When the Rh2Si-terminated MnP-type RhSi(101) / 7.7 O atoms per nm² / Rh2Si-terminated MnP-type RhSi(101) junction (layers listed bottom-up, with close-packed rows aligned and the two leads in twin orientation) is calculated with DFT-r2SCAN (remark: an idealized interface; a lower structure may exist), the q$_{Bader}$(O), interlayer average is -1.67 e, the minimum O-Si distance is 1.59 Å and the minimum O-Rh distance is 2.22 Å.

When the Ti-terminated C49 TiSi2(010) / 8 O atoms per nm² / Si2-terminated C49 TiSi2(010) junction (lower layer first, close-packed rows parallel) is calculated with DFT-r2SCAN (remark: an idealized interface; a lower structure may exist), the q$_{Bader}$(O), interlayer average is -1.45 e, the minimum O-Si distance is 1.67 Å and the minimum O-Ti distance is 1.89 Å.

We ran DFT-r2SCAN on the hcp Ru(0001) / 3.5 O atoms per nm² / hcp Ru(0001) junction (listed from the bottom up, close-packed rows parallel) (remark: an idealized interface) and found that its q$_{Bader}$(O), interlayer average is -0.87 e and its minimum O-Ru distance is 1.94 Å.

We ran DFT-r2SCAN on a pair of B20-CoSi(001) leads joined through 28.6 × 10¹⁴ atoms cm⁻² of oxygen (lower layer first, close-packed rows parallel) (remark: an idealized interface; a lower structure may exist) and found that its q$_{Bader}$(O), interlayer average is -1.68 e, its minimum O-Si distance is 1.59 Å and its minimum O-Co distance is 2.02 Å.